Computed values

When CuScGe [P6_3/mmc, no. 194] is calculated with PET-OMat-S (machine-learned potential), the elastic constant C44 is 64.60 GPa, the Poisson's ratio (Hill average) is 0.228, the longitudinal speed of sound in a polycrystal is 5.492 km/s, the transverse speed of sound in a polycrystal is 3.259 km/s and the elastic Debye temperature is 420.9 K. When Hg4Cd2Se3Te3 [P3m1, no. 156] is calculated with r²SCAN, the elastic constant C44 is 12.08 GPa, the Poisson's ratio (Hill average) is 0.360, the longitudinal speed of sound in a polycrystal is 2.986 km/s, the transverse speed of sound in a polycrystal is 1.398 km/s and the elastic Debye temperature is 147.0 K. When TiCo2NiO6 [R3, no. 146] is calculated with PET-OMat-S (machine-learned potential), the elastic constant C44 is 104.3 GPa, the Poisson's ratio (Hill average) is 0.290, the longitudinal speed of sound in a polycrystal is 7.391 km/s, the transverse speed of sound in a polycrystal is 4.018 km/s and the elastic Debye temperature is 631.2 K. We ran MACE-MPA-0 (machine-learned potential) on InRu5Hf4 [P4/mmm, no. 123] and found that its elastic constant C44 is 83.37 GPa, its Poisson's ratio (Hill average) is 0.284, its longitudinal speed of sound in a polycrystal is 4.902 km/s, its transverse speed of sound in a polycrystal is 2.692 km/s and its elastic Debye temperature is 347.4 K. We ran SevenNet-l3i5 (machine-learned potential) on InGaAl2Sb4 [R3m] and found that its elastic constant C44 is 13.62 GPa, its Poisson's ratio (Hill average) is 0.318, its Vickers hardness (empirical estimate) is 2.362 GPa, its longitudinal speed of sound in a polycrystal is 3.514 km/s, its transverse speed of sound in a polycrystal is 1.814 km/s and its elastic Debye temperature is 191.1 K. We ran MACE-MPA-0 (machine-learned potential) on Al4Co3Ag [P4/mmm, no. 123] and found that its elastic constant C44 is 76.47 GPa, its Poisson's ratio (Hill average) is 0.305, its longitudinal speed of sound in a polycrystal is 6.229 km/s, its transverse speed of sound in a polycrystal is 3.300 km/s and its elastic Debye temperature is 471.0 K. We ran PET-OMat-S (machine-learned potential) on Co6MgAs4 [P-6m2, no. 187] and found that its elastic constant C44 is 69.91 GPa, its Poisson's ratio (Hill average) is 0.314, its longitudinal speed of sound in a polycrystal is 5.714 km/s, its transverse speed of sound in a polycrystal is 2.976 km/s and its elastic Debye temperature is 422.1 K. We ran N12 on UPTe [P4/nmm, no. 129] and found that its elastic constant C44 is 13.86 GPa and its largest spin moment on one atom is 1.638 μB. Measurements on UPTe (UGeTe type, I4/mmm) find an ordered moment of 1.4 μB (for U).